{"formula": "ceria (CeO2)", "sg": "Fm-3m", "case": "O-site F (F_O)", "xc": "r²SCAN with HSE06 band edges", "remark": "further charges may be stable", "number of unpaired electrons in the +1 charge state": 0.00, "number of unpaired electrons in the 0 charge state": 1}
{"formula": "monoclinic Ga2O3", "case": "Ga-site Hf neighboring O-site F (Hf_Ga–F_O)", "xc": "r2SCAN", "minimum computed energy of the pair at 3.64 Å relative to the pair at its shortest separation (total charge +2) [eV]": -0.13}
{"formula": "Sr3Fe3Nb0.8Sb0.2Si2O14", "sg": "P321", "case": "random alloy", "xc": "r²SCAN+U", "atomic volume [A^3/atom]": 13.4}
{"formula": "FeGe2", "sg": "Fm-3m", "case": "(111)-oriented surface, Ge-terminated, with Fe beneath", "xc": "r2SCAN", "outward shift δz of outer Ge atoms with respect to mid-slab [Å]": -0.04}
{"formula": "Mg2HfO4", "sg": "C2/m", "case": "Al on Mg's site", "xc": "r²SCAN with HSE06 band edges", "remark": "further charges may be stable", "number of unpaired electrons in the +1 charge state": 0.00, "number of unpaired electrons in the 0 charge state": 1}
{"formula": "Mg4ZrN4", "sg": "P-1", "xc": "r²SCAN with HSE06 band edges", "p-type doping limit above the VBM [eV]": 1.16, "n-type pinning energy below the conduction band minimum [eV]": -0.40}
{"formula": "BaGe2As2", "sg": "P42mc", "case": "As-site C (C_As)", "xc": "r²SCAN+rVV10 with HSE06 band edges", "(0/−) CTL above the VBM [eV]": 0.01, "(0/−) CTL below the CBM [eV]": 0.69}
{"formula": "Ba2Sn", "sg": "Pnma", "case": "Ba-site Na (Na_Ba), site 4c at 0.15 0.25 0.58, in the growth that favours it most", "xc": "r²SCAN with HSE06 band edges", "formation energy in the 0 charge state with the Fermi level at the valence band maximum [eV]": 0.37, "formation energy in the -1 charge state with the Fermi level at the valence band maximum [eV]": 0.38}
{"formula": "chalcopyrite CuInTe2", "case": "neutral Cu vacancy (V_Cu), Cu-rich", "xc": "r²SCAN+rVV10", "E_f [eV]": 0.13}
{"formula": "Cs2Sn(NH2)6", "sg": "P-3", "case": "Cs vacancy (V_Cs), in equilibrium with the phases into which the crystal would decompose", "xc": "r²SCAN+rVV10 with HSE06 band edges", "remark": "further charges may be stable", "midgap formation energy [eV]": 1.99}
{"formula": "beta-TeO2", "case": "(001)-oriented surface, Te-terminated, with 2 O beneath", "xc": "r²SCAN+rVV10", "outward shift δz of outer Te atoms with respect to mid-slab [Å]": -0.05}
{"formula": "Sr3ScP3", "sg": "P21/c", "case": "interstitial Sc (Sc_i), in the growth that favours it most", "xc": "r²SCAN+rVV10 with HSE06 band edges", "remark": "further charges may be stable", "formation energy in the +3 charge state with the Fermi level at the valence band maximum [eV]": -3.34, "formation energy in the +2 charge state with the Fermi level at the valence band maximum [eV]": -2.07, "formation energy in the +1 charge state with the Fermi level at the valence band maximum [eV]": -0.26}
{"formula": "Ca(SCN)2", "sg": "C2/c", "case": "N on S's site", "xc": "r²SCAN with HSE06 band edges", "number of unpaired electrons in the +1 charge state": 0.00, "number of unpaired electrons in the 0 charge state": 1, "number of unpaired electrons in the -1 charge state": 0.00}
{"formula": "ZrC0.5N0.5", "sg": "Fm-3m", "case": "random alloy", "xc": "r2SCAN", "mean separation between nearest-neighbor zirconium and carbon atoms [Å]": 2.32, "mean separation between nearest-neighbor zirconium and nitrogen atoms [Å]": 2.33}
{"formula": "ZnSn2O5", "sg": "Cmcm", "case": "Sn vacancy (V_Sn)", "xc": "r²SCAN with HSE06 band edges", "remark": "further charges may be stable", "number of unpaired electrons in the +2 charge state": 0.00, "number of unpaired electrons in the +1 charge state": 1, "number of unpaired electrons in the 0 charge state": 0.00, "number of unpaired electrons in the -1 charge state": 1, "number of unpaired electrons in the -2 charge state": 0.00, "number of unpaired electrons in the -3 charge state": 1}
{"formula": "Mg2NbN3", "sg": "C2/c", "case": "Nb vacancy (V_Nb), in the growth that favours it most", "xc": "r²SCAN with HSE06 band edges", "remark": "further charges may be stable", "formation energy in the +3 charge state with the Fermi level at the valence band maximum [eV]": 3.08, "formation energy in the +2 charge state with the Fermi level at the valence band maximum [eV]": 4.78, "formation energy in the +1 charge state with the Fermi level at the valence band maximum [eV]": 4.85, "formation energy in the -2 charge state with the Fermi level at the valence band maximum [eV]": 10.41, "formation energy in the -3 charge state with the Fermi level at the valence band maximum [eV]": 11.30, "formation energy in the -4 charge state with the Fermi level at the valence band maximum [eV]": 12.58}